Calculated properties

At the r²SCAN level, CuFe2Rh3S8 (copper iron rhodium sulfide) (space group R3m) shows a mean Bader basin volume (Cu) of 13.6 Å³, a mean Bader basin volume (Fe) of 11.2 Å³, a mean Bader basin volume (Rh) of 13.8 Å³ and a mean Bader basin volume (S) of 20.1 Å³.

At the r²SCAN level, Ra2LuRuO6 (radium lutetium ruthenium oxide) (space group Fm-3m) shows a mean Bader basin volume (Ra) of 24.3 Å³, a mean Bader basin volume (Lu) of 11.5 Å³, a mean Bader basin volume (Ru) of 9.8 Å³ and a mean Bader basin volume (O) of 12.8 Å³.

According to r²SCAN, intermetallic Ni3Rh2 (space group I4/mmm) has a mean Bader basin volume (Ni) of 10.7 Å³ and a mean Bader basin volume (Rh) of 14.2 Å³.

According to r²SCAN, intermetallic Ca3Rh2Zn3 (space group Cmcm) has a mean Bader basin volume (Ca) of 14.9 Å³, a mean Bader basin volume (Rh) of 28.1 Å³ and a mean Bader basin volume (Zn) of 22.5 Å³.

According to r²SCAN, Ba3TiNb4O15 (barium titanium niobium oxide) (space group P4bm) has a mean Bader basin volume (Ba) of 22.5 Å³, a mean Bader basin volume (Ti) of 7.0 Å³, a mean Bader basin volume (Nb) of 9.1 Å³ and a mean Bader basin volume (O) of 13.8 Å³.

According to r²SCAN, intermetallic Sc6RuAl3 (space group P2_1/m) has a mean Bader basin volume (Sc) of 13.0 Å³, a mean Bader basin volume (Ru) of 32.2 Å³ and a mean Bader basin volume (Al) of 29.2 Å³.

At the r2SCAN+U level, GaCrF5 (space group C2/c) shows a mean Bader basin volume (Ga) of 6.3 Å³, a mean Bader basin volume (Cr) of 10.9 Å³ and a mean Bader basin volume (F) of 14.5 Å³.

According to r²SCAN, intermetallic CaPdGa2Al4 (space group P4/mmm) has a mean Bader basin volume (Ca) of 14.4 Å³, a mean Bader basin volume (Pd) of 34.4 Å³, a mean Bader basin volume (Ga) of 29.5 Å³ and a mean Bader basin volume (Al) of 10.1 Å³.

At the r²SCAN level, Rh2GaP (space group P21/c) shows a mean Bader basin volume (Rh) of 15.8 Å³, a mean Bader basin volume (Ga) of 13.2 Å³ and a mean Bader basin volume (P) of 12.9 Å³.

According to r²SCAN, intermetallic ZrZnGa6 (space group Cmmm) has a mean Bader basin volume (Zr) of 15.3 Å³, a mean Bader basin volume (Zn) of 15.7 Å³ and a mean Bader basin volume (Ga) of 18.0 Å³.

According to r2SCAN+U, Fe3O2F4 (space group P1) has a mean Bader basin volume (Fe) of 8.3 Å³, a mean Bader basin volume (O) of 13.7 Å³ and a mean Bader basin volume (F) of 12.5 Å³.

According to r²SCAN, NiIr3 (space group I4/mmm) has a mean Bader basin volume (Ni) of 9.4 Å³ and a mean Bader basin volume (Ir) of 14.8 Å³.